[TiCl(OH)3(H2O)2]⁰(aq), distorted octahedral, singlet; ωB97M-V/SMD//B3LYP-D4 with no outer waters; Ti–Cl Wiberg bond index: 0.56; WBI_min(Ti–OH): 0.95; WBI_max(Ti–OH): 1.01; lowest Wiberg index between titanium and an aqua ligand: 0.23; largest Ti–O(water) Wiberg bond index: 0.25
TiCl3(H2O)3⁺ (aq), octahedral, singlet; ωB97M-V/SMD//B3LYP-D4 with no outer waters; Ti–Cl Wiberg bond index: 1.04; lowest Wiberg index between titanium and an aqua ligand: 0.36; largest Ti–O(water) Wiberg bond index: 0.37